Calculated properties

formula & theory & remark & result \\
\hline
a single Na adatom on bare Si(100), with buckled dimers (p(2×2)) & transition-state theory on rev-vdW-DF2 with r2SCAN+rVV10's prefactor & the same calculation in r2SCAN+rVV10 missed its lab check on barriers; the search for paths was incomplete; probably depends on the cell's size; the prefactor is assumed, and may be tenfold off; only a scale, as the barrier is under 3 kT & per-path rate constant for hopping in the lowest-barrier direction at 400 °C 6.2e+10 s⁻¹ \\
isolated Al adatom on Cu(100) under 1.5% biaxial tensile strain & transition-state theory on RPBE with r2SCAN+rVV10's prefactor & not checked against measurements & per-path rate constant for hopping in the lowest-barrier direction at 25 °C 31000 s⁻¹; per-path rate constant for hopping in the lowest-barrier direction at 100 °C 1.5e+06 s⁻¹; per-path rate constant for hopping in the lowest-barrier direction at 250 °C 1.2e+08 s⁻¹; per-path rate constant for hopping in the lowest-barrier direction at 400 °C 1.3e+09 s⁻¹ \\